Calculated properties

1. LaCu2In (Fm-3m), (110) surface, 9.6 Å film: SevenNet-l3i5 (machine-learned potential) surface energy 0.68 J/m²
2. Hf2 Y1 Zr1 (Pmm2, #25), neutral Hf antisite on the Zr site, 32-atom cell, from the pure elements: PET-OMat-S (machine-learned potential) formation energy 0.02 eV
3. S4 Sn1 Ti1 (P2/m, #10), nanosheet, 1 layer: PBE+D3(BJ) ionization potential 6.33 eV
4. C2 Hf1 Si1 (11$\bar{2}$0) surface (R3m, #160), 6.6 Å film: HSE06@PBE ionization potential 4.18 eV
5. Co1 Ni1 Pt2 (I4/mmm, #139): PBEsol energy of mixing from CoPt and NiPt in the P4/mmm structure -4.126 meV/atom, Poisson's ratio (Hill average) 0.300, longitudinal speed of sound in a polycrystal 5.003 km/s, transverse speed of sound in a polycrystal 2.676 km/s, elastic Debye temperature 379.6 K
6. C1 N4 Si2 (Aea2, #41), neutral missing N atom (3-fold site), 28-atom cell, from the pure elements: PBE formation energy 5.00 eV
7. TaMoS2Te2 (P3m1), As substituting for S (next to 3 Mo), 1 in 8: PBE+D3(BJ) (remark: doubtful: the cell may not be fully relaxed) density of states within about 0.4 eV of the Fermi level 0.523 states/eV per atom
8. diamond (carbon), neutral F in an interstitial position, 54-atom cell, from the pure elements: PBE formation energy 12.42 eV